Simulation summary

[HSE06] MnPO4 (space group Pnma), (010) surface, ending in O over MnPO2, from the bulk band edges: conduction band minimum below the vacuum level = 6.12 eV
[HSE06] Ba₂P₇Br (space group P2₁/m), (100) surface, top layer Br, then Ba and 2 P, from the bulk band edges: conduction band minimum below the vacuum level = 3.21 eV
[HSE06] BaCo(SeO3)2 (space group Pnma), (101) surface, ending in Ba over 2 O, from the bulk band edges: conduction band minimum below the vacuum level = 1.49 eV
[r2SCAN+rVV10] barium zinc selenide Ba₂ZnSe₃ (space group Pnma), (101) surface, top layer Ba, then 2 Se and Se, from the bulk band edges: conduction band minimum below the vacuum level = 1.48 eV
[HSE06] NZP-type BaTi₄(PO₄)₆, (101̄4) surface, top layer Ti₂O₄, then O, from the bulk band edges: conduction band minimum below the vacuum level = 4.09 eV
[HSE06] calcium carbide CaC₂ (space group I4/mmm), (001) surface, top layer C, then Ca, from the bulk band edges: conduction band minimum below the vacuum level = 4.23 eV
[HSE06] Ba₅ZrN₄F₂ (space group Amm2), (100) surface, top layer BaF₂, then Ba₂N, from the bulk band edges (remark: The ionisation energy lies outside the usual range, so it may be wrong): conduction band minimum below the vacuum level = 0.20 eV
[r2SCAN+rVV10] SnPO₃F (space group P2₁/c), (010) surface, top layer OF, then Sn, from the bulk band edges: conduction band minimum below the vacuum level = 2.80 eV
[r²SCAN] CuRhSnS4 (space group Imma), (110) surface, ending in half a plane of Cu over S, from the bulk band edges: conduction band minimum below the vacuum level = 4.66 eV
[HSE06] Ag₃TaTe₂Se₂ (space group Cmm2), (001) surface, top layer a half-occupied layer of Ag, then 2 Te, from the bulk band edges: conduction band minimum below the vacuum level = 2.77 eV
[HSE06] Ba4Ga4SnSe12 (space group P-421c), (001) surface, ending in 2 Se over 2 Se, from the bulk band edges: conduction band minimum below the vacuum level = 3.83 eV
[HSE06] antiperovskite Sr₃GeO (space group Pnma), (100) surface, top layer 2 Sr, then Ge, from the bulk band edges: conduction band minimum below the vacuum level = 1.02 eV
[r²SCAN] sodium gallium chromium oxide NaGaCr₂O₈ (space group C2/m), (112̄) surface, top layer O, then O, from the bulk band edges: conduction band minimum below the vacuum level = 5.72 eV
[r²SCAN] silver cadmium gallium sulfide AgCd₂GaS₄ (space group I4̄2m), (110) surface, top layer AgGaS₂, then S, from the bulk band edges: conduction band minimum below the vacuum level = 4.68 eV
[HSE06] cadmium selenide CdSe (space group P6₃mc), (112̄0) surface, top layer CdSe, then CdSe, from the bulk band edges: conduction band minimum below the vacuum level = 4.73 eV [experiment: CdSe (hexagonal, P63mc): electron affinity = 4.95 eV]
[r²SCAN] indium gallium nitride InGa₃N₄ (space group Cm), (010) surface, top layer InGa₃N₄, then InGa₃N₄, from the bulk band edges: conduction band minimum below the vacuum level = 4.18 eV
[r²SCAN] Ta₃O₇F (space group Cmmm), (131) surface, top layer a half-occupied layer of OF, then 2 O, from the bulk band edges: conduction band minimum below the vacuum level = 6.03 eV
[r²SCAN] calcium aluminum oxide Ca₃Al₂O₆ (space group I4/mmm), (103) surface, top layer O, then Ca, from the bulk band edges: conduction band minimum below the vacuum level = 2.17 eV
[HSE06] indium oxide In₂O₃ (space group Pbca), (011) surface, top layer a half-occupied layer of O, then In (out of In₂O), InO (out of In₂O), a half-occupied layer of O and In, from the bulk band edges: conduction band minimum below the vacuum level = 4.70 eV [experiment: In2O3 (Ia-3): electron affinity = 4.5 eV]
[r²SCAN] RbReO4 (space group I41/a), (112) surface, ending in O over O and O, from the bulk band edges: conduction band minimum below the vacuum level = 3.23 eV
[HSE06] karrooite (MgTi2O5) (space group Cmcm), (100) surface, ending in MgTi2O5 over MgTi2O5, from the bulk band edges: conduction band minimum below the vacuum level = 3.23 eV
[r²SCAN] cubic HfP₂O₇ (space group Pa3̄), (100) surface, top layer O, then P, from the bulk band edges: conduction band minimum below the vacuum level = 4.01 eV
[r²SCAN] Na2Si2O5 (space group P21/c), (001) surface, ending in Na over NaO, from the bulk band edges: conduction band minimum below the vacuum level = 0.00 eV
[r2SCAN+rVV10] barium telluride BaTe₂ (space group Pnma), (210) surface, top layer Ba, then 2 Te, from the bulk band edges: conduction band minimum below the vacuum level = 3.50 eV